Calculated properties

formula & space group & method & theoretical band gap [eV] & observed \\
\hline
Mo$_4$GaB$_4$ (molybdenum gallium boride) & Immm & r2SCAN & 0.00 & - \\
SnS$_2$ (tin sulfide) & Pnma & r2SCAN+rVV10 & 1.17 & SnS2 (2H, P-3m1): band gap = 2.2 eV (indirect) \\
Mn$_2$BeSi$_3$ (manganese beryllium silicide) & I4$_1$md & r2SCAN & 0.72 & - \\
La$_4$N$_3$F & R-3m & r2SCAN & 0.00 & - \\
Cs$_4$Ta$_2$S$_{11}$ (cesium tantalum sulfide) & Pca2$_1$ & r2SCAN+rVV10 & 1.98 & - \\
V$_{14}$Si$_5$O$_{24}$ & P-3m1 & r2SCAN & 1.04 & - \\
Cd$_7$PdMg$_8$Si$_{16}$P$_{32}$ & P-4 & r2SCANh & 1.07 & - \\
Ga$_{18}$YGdB$_4$N$_{24}$ & P1 & HSE06 & 3.41 & - \\